Computed values

Compound & Symmetry & System & Theory & Remark & Result \\
\hline
carbon (C) & Fd3̄m, cubic & sulfur diffusing interstitially, path: the lowest for long-range travel, charge 0 & HSE06 hybrid DFT & the same calculation in r2SCAN missed its lab check & volume of migration, defined as +∂E_m/∂p 1.3 Å3; dE_m/dε for in-plane biaxial strain, (001) plane (ε > 0 in tension, min. over orientations) -96 meV/%; highest slope of migration energy vs. tensile biaxial strain in the (001) plane among hop orientations -56 meV/%; lower limit over orientations of the slope of hopping barrier versus tensile strain, uniaxial loading along [110] -265 meV/%; maximum strain derivative of the migration barrier over orientations, uniaxial stress along [110] (tensile strain positive) 209 meV/% \\
monoclinic zirconium dioxide & P2₁/c, monoclinic & oxygen-vacancy-assisted migration of oxygen-site chlorine, path: the lowest for long-range travel within one plane, charge +1 & HSE06 hybrid DFT & a rival form or path lies close; not checked against measurements & volume of migration, defined as +∂E_m/∂p 1.9 Å3; strain derivative of the migration barrier for biaxial strain in the (001) plane (tensile positive) -12 meV/%; strain coefficient of the migration energy under uniaxial tension along [100] -21 meV/% \\
monoclinic hafnia & P2₁/c, monoclinic & tungsten diffusing interstitially, path: the lowest for long-range travel along one line, charge +2 & r2SCAN meta-GGA & a change of spin could lower the barrier; a rival form or path lies close; a doubtful electronic state; not checked against measurements & volume of migration, defined as +∂E_m/∂p 4.2 Å3; strain derivative of the migration barrier for biaxial strain in the (001) plane (tensile positive) -198 meV/%; strain coefficient of the migration energy under uniaxial tension along [100] -2 meV/% \\
α-quartz silicon dioxide & P3₂21, trigonal & oxygen-vacancy-assisted migration of oxygen-site sulfur, path: the lowest for long-range travel along one line, charge 0 & HSE06 hybrid DFT & a rival form or path lies close; not checked against measurements & volume of migration, defined as +∂E_m/∂p -1.1 Å3; strain derivative of the migration barrier for biaxial strain in the (001) plane (tensile positive) 33 meV/%; lower limit over orientations of the slope of hopping barrier versus tensile strain, uniaxial loading along [100] -42 meV/%; maximum strain derivative of the migration barrier over orientations, uniaxial stress along [100] (tensile strain positive) 100 meV/% \\